Computed values

## ZrNb2W3 in P4/mmm
TPSS results
V/N: 17.4 A^3/atom

## CNNbTa in P-6m2, No. 187
r²SCAN results
E<sub>form</sub>: -0.82 eV atom⁻¹

## CuKNa<sub>4</sub>O<sub>2</sub>Se in P4/mmm, No. 123, under uniaxial strain of +3% in the [001] direction
r²SCAN results
cell length a: 4.595 Å
lattice constant c: 8.973 Å
mass per unit volume: 2.678 g/cc
mean nearest-neighbor separation: 2.294 Å
smallest first-neighbour distance of copper: 1.795 Å
first-shell Cu bond distance (max.): 1.795 Å

## Si<sub>2</sub>TaTi in P2/m, No. 10
GGA-PBEsol results
density of states N(E) averaged over approximately E<sub>F</sub> ± 0.2 eV: 0.742 states/eV per atom
Fermi velocity averaged over the Fermi surface: 4.345 10⁵ m/s
VRH shear modulus G: 41.29 GPa
Young's modulus (Voigt–Reuss–Hill average): 114.4 GPa
Poisson's ratio from the Hill-averaged bulk and shear moduli: 0.385
longitudinal wave speed c<sub>L</sub> in a polycrystal: 5.311 km/s

## AuBi<sub>3</sub>Ni in P2<sub>1</sub>/m, No. 11, [010]–[001] shear strain: +6.75%
GGA-PBEsol results
lowest ω<sub>opt</sub>(Γ) (< 0 if imaginary): 29.49 1/cm

## palmierite-type Ba<sub>3</sub>Nb<sub>2</sub>O<sub>8</sub> in R-3m, No. 166, -1.6% (0001) biaxial strain
r²SCAN results
lowest ω<sub>opt</sub>(Γ) (< 0 if imaginary): -37.65 1/cm
average high-frequency dielectric constant: 3.607
zero-frequency electronic refractive index (directional average): 1.899
optical anisotropy Δn (n<sub>e</sub> − n<sub>o</sub>): 0.029

## MnTeF in P3m1
LDA (VWN) results
remark: not the ground state
magnetization M: 1.43 Bohr magnetons per atom

## Zr2PtPdAl2 in P-6m2
r²SCAN results
V/N: 17.2 A^3/atom

## CaO<sub>2</sub>Zn in P3<sub>1</sub>21, No. 152
GGA-PBEsol results
bulk modulus K: 111 GPa

## AlNaSe<sub>2</sub> in R3m, No. 160
PET-OMat-S (machine-learned potential) results
C<sub>44</sub>: 13.49 GPa
Poisson's ratio from the Hill-averaged bulk and shear moduli: 0.289
longitudinal wave speed c<sub>L</sub> in a polycrystal: 4.358 km/s
isotropic aggregate V<sub>S</sub>: 2.374 km/s
θ<sub>D</sub>^el: 282.6 K

## AuLaPtZn in R3m, No. 160
BEEF-vdW results
V/N: 22.3 A^3/atom

## ZrPtNiZn in I-4m2
PET-OMat-S (machine-learned potential) results
remark: without LO-TO splitting
maximum zone-center phonon frequency (no LO-TO splitting): 194 1/cm

## Ga<sub>3</sub>O<sub>6</sub>Sc in R-3, No. 148
GGA-PBEsol results
remark: without LO-TO splitting
maximum zone-center phonon frequency (no LO-TO splitting): 720 1/cm

## SrCaRuH6 in F-43m
LDA results
VRH shear modulus G: 38.45 GPa
Young's modulus (Voigt–Reuss–Hill average): 95.22 GPa
largest normal-mode wavenumber at the simulation cell's Brillouin-zone center: 1815 1/cm
alloy formation enthalpy from the Fm-3m parent compounds Sr<sub>2</sub>RuH<sub>6</sub> and Ca<sub>2</sub>RuH<sub>6</sub>: 11.99 meV per atom
Poisson's ratio from the Hill-averaged bulk and shear moduli: 0.238
longitudinal wave speed c<sub>L</sub> in a polycrystal: 5.231 km/s

## LaO<sub>6</sub>PRa<sub>2</sub> in Fm-3m, No. 225
optB88-vdW results
V/N: 14.5 A^3/atom

## Cu<sub>2</sub>GaIr in P4/mmm, No. 123
MACE-MPA-0 (machine-learned potential) results
E<sub>form</sub>: -0.19 eV atom⁻¹

## BaO<sub>6</sub>SrTeZn in Cm, No. 8
r²SCAN results
remark: doubtful: the cell and its end members may not have kept one structure
alloy formation enthalpy from the C2/m parent compounds Sr<sub>2</sub>ZnTeO<sub>6</sub> and Ba<sub>2</sub>ZnTeO<sub>6</sub>: 12.20 meV per atom

## As<sub>4</sub>Ga<sub>2</sub>In<sub>3</sub>Sb in R3m, No. 160, P = 4.5 GPa
optPBE-vdW results
theoretical VBM–CBM gap: 0.00 eV

## NbW<sub>2</sub> in Cmmm, No. 65
GGA-PBEsol results
density of states N(E) averaged over approximately E<sub>F</sub> ± 0.2 eV: 0.436 states/eV per atom
ħω_p (directional average): 7.566 eV
bulk resistivity × MFP, directional mean: 8.013 10⁻¹⁶ Ω m²

## pyrite-type O<sub>2</sub>Zn
HSE06+BSE results
lowest direct exciton binding energy: 1.239 eV
energy of the first bright exciton: 3.346 eV
BSE refractive index at 589 nm: 1.927

## HfWSe2Te2 in P-6m2, on the lattice of VWSe2Te2
rVV10 results
mean nearest-neighbor separation: 2.742 Å
avg. NN distance at the Hf site (6 neighbors): 2.888 Å

## S<sub>2</sub>Sb<sub>2</sub>Se in R-3m, No. 166, -0.75% (0001) biaxial strain
r²SCAN+D3(BJ) results
lowest ω<sub>opt</sub>(Γ) (< 0 if imaginary): 54.98 1/cm

## GaRh<sub>2</sub>Si<sub>2</sub> in C2/m, No. 12
r²SCAN results
V/N: 14.6 A^3/atom

## Ge<sub>5</sub>N<sub>8</sub>Si in Cc, No. 9
GGA-PBEsol results
remark: without LO-TO splitting
maximum zone-center phonon frequency (no LO-TO splitting): 930 1/cm

## Cl<sub>2</sub>H<sub>4</sub>O<sub>2</sub>V in C2/m, No. 12
SevenNet-0 (machine-learned potential) results
remark: not the ground state
V/N: 13.5 A^3/atom

## Ba2SrO3 in Cmcm
GGA-PBEsol results
E<sub>form</sub>: -2.63 eV atom⁻¹

## InMgRh<sub>2</sub> in Fm-3m, No. 225
r²SCAN results
cell length a: 6.292 Å
mass per unit volume: 9.196 g/cc
mean nearest-neighbor separation: 2.725 Å

## Be<sub>3</sub>Se<sub>4</sub>Zn in Amm2, No. 38
PET-OMat-S (machine-learned potential) results
lowest ω<sub>opt</sub>(Γ) (< 0 if imaginary): 70.66 1/cm

## AsIn<sub>2</sub>Sb in R-3m, No. 166
SOGGA11 results
density of states N(E) averaged over approximately E<sub>F</sub> ± 0.2 eV: 0.498 states/eV per atom
Fermi velocity averaged over the Fermi surface: 7.725 10⁵ m/s

## Zn2Ga2Sn in P-3m1
r²SCAN results
E<sub>form</sub>: 0.14 eV atom⁻¹

## CrVO4-type InO<sub>4</sub>V
r²SCAN+D3(BJ)-ATM results
E<sub>form</sub>: -2.29 eV atom⁻¹

## F<sub>6</sub>GeSr in Fm-3m, No. 225
M08-HX results
theoretical VBM–CBM gap: 12.13 eV